First-principles data

We ran r2SCAN on amorphous zirconium-tungsten-nitrogen (50 at.% Zr, 10 at.% W and 40 at.% N) (remark: a learned potential made the glass; some cells are partly ordered; this method failed its lab check) and found that its total thermal conductivity λ at T = 100 K is 1.20 W m⁻¹ K⁻¹, its total thermal conductivity λ at T = 150 K is 1.70 W m⁻¹ K⁻¹, its total thermal conductivity λ at T = 200 K is 2.16 W m⁻¹ K⁻¹, its total thermal conductivity λ at T = 250 K is 2.60 W m⁻¹ K⁻¹, its total thermal conductivity λ at T = 400 K is 3.92 W m⁻¹ K⁻¹ and its total thermal conductivity λ at T = 500 K is 4.82 W m⁻¹ K⁻¹. We ran r2SCAN+rVV10 on amorphous Si57Al38B5 oxide (remark: a learned potential made the glass) and found that its glass-limit thermal conductivity at 300 K from Cahill's formula is 1.1 W m⁻¹ K⁻¹, its Cahill-Pohl minimum thermal conductivity at high temperature is 1.3 W m⁻¹ K⁻¹, its compressional wave velocity is 6.11 km s⁻¹ and its transverse speed of sound is 3.53 km s⁻¹. We ran r2SCAN+rVV10 on amorphous Si0.36B0.35Al0.29Ox (remark: a learned potential made the glass) and found that its harmonic heat capacity at 100 K is 0.285 J/(g K), its harmonic heat capacity at 150 K is 0.444 J/(g K), its harmonic heat capacity at 200 K is 0.581 J/(g K), its harmonic heat capacity at 250 K is 0.697 J/(g K), its harmonic heat capacity at 300 K is 0.796 J/(g K) and its harmonic heat capacity at 400 K is 0.949 J/(g K). When amorphous Si-Ba-O-N (cation ratio Si:Ba = 63:37, N/(N+O) = 0.51) is calculated with r2SCAN+rVV10 (remark: a learned potential made the glass), the specific mass is 4.09 g/cm3. When amorphous hafnium germanium oxide (Ge/(Hf+Ge) = 0.24) is calculated with r2SCAN+rVV10 (remark: a learned potential made the glass), the electronic dielectric constant is 3.96 and the εs is 15.0. We ran r2SCAN+rVV10 on amorphous Al0.56Zr0.17La0.16Ti0.11Ox (remark: a learned potential made the glass) and found that its glass-limit thermal conductivity at 300 K from Cahill's formula is 1.2 W m⁻¹ K⁻¹, its Cahill-Pohl minimum thermal conductivity at high temperature is 1.4 W m⁻¹ K⁻¹, its compressional wave velocity is 6.29 km s⁻¹ and its transverse speed of sound is 3.39 km s⁻¹. When amorphous Ge–Sb–Se (6 at.% Ge, 24 at.% Sb and 70 at.% Se) is calculated with r2SCAN+rVV10 (remark: a learned potential made the glass), the gravimetric density is 4.828 g/cm3, the E is 17.631 GPa, the average coordination number Z is 2.450, the average bond length is 2.543 Å and the formation energy is -0.125 eV atom⁻¹. When amorphous Nb0.69Ta0.18Ti0.13Ox is calculated with r2SCAN with HSE06's shift (remark: a learned potential made the glass), the computed optical band gap (Tauc) is 4.181 eV and the refractive index at 633 nm is 2.160. We ran r2SCAN+rVV10 on amorphous Si–C–O–H (11 at.% Si, 59 at.% C, 10 at.% O and 20 at.% H, ρ = 2.711 g/cm³) (remark: a learned potential made the glass; the glass is under strong stress; this method failed its lab check; its conductivities tend to be low) and found that its Allen–Feldman κ at 600 K is 1.83 W m⁻¹ K⁻¹. We ran r2SCAN on amorphous Si85Y15 oxynitride with 26% N (remark: a learned potential made the glass) and found that its computed electronic band gap taking tail states into account is 3.732 eV. When amorphous Sn0.52Zn0.4W0.08Ox is calculated with r2SCAN with HSE06's shift (remark: a learned potential made the glass), the computed optical band gap (Tauc) is 2.703 eV and the refractive index at 633 nm is 2.084. When amorphous As–Se–S (39 at.% As, 21 at.% Se and 40 at.% S) is calculated with r2SCAN+rVV10 (remark: a learned potential made the glass; this method failed its lab check; its conductivities tend to be low), the Allen–Feldman κ at 100 K is 0.140 W m⁻¹ K⁻¹, the Allen–Feldman κ at 150 K is 0.151 W m⁻¹ K⁻¹, the Allen–Feldman κ at 200 K is 0.157 W m⁻¹ K⁻¹, the Allen–Feldman κ at 250 K is 0.160 W m⁻¹ K⁻¹, the Allen–Feldman κ at 400 K is 0.164 W m⁻¹ K⁻¹ and the Allen–Feldman κ at 500 K is 0.165 W m⁻¹ K⁻¹. We ran r2SCAN on amorphous Co50Nb20Ni15Si15 (remark: a learned potential made the glass; some cells are partly ordered) and found that its harmonic heat capacity at 500 K is 0.394 J/(g K) and its harmonic heat capacity at 600 K is 0.398 J/(g K). When amorphous Fe–Nb–Co–B (57 at.% Fe, 13 at.% Nb, 10 at.% Co and 20 at.% B) is calculated with r2SCAN (remark: a learned potential made the glass), the specific mass is 7.66 g/cm3. When an O self-interstitial in amorphous lanthanum-hafnium-oxygen (18.2 at.% La, 18.2 at.% Hf and 63.6 at.% O) (mean across sites) is calculated with r2SCAN (remark: the same calculation in HSE06 failed its lab check; a learned potential made the glass), the (0/+) defect level above the top of the valence band is 0.03 eV, the (-/0) defect level above the top of the valence band is 1.20 eV, the (2-/-) defect level above the top of the valence band is 0.61 eV and the (2-/0) defect level above the top of the valence band is 0.91 eV. When amorphous La0.66Si0.15Hf0.13Ba0.06Ox is calculated with r2SCAN with HSE06's shift (remark: a learned potential made the glass), the computed optical band gap (Tauc) is 5.300 eV and the refractive index at 633 nm is 1.994.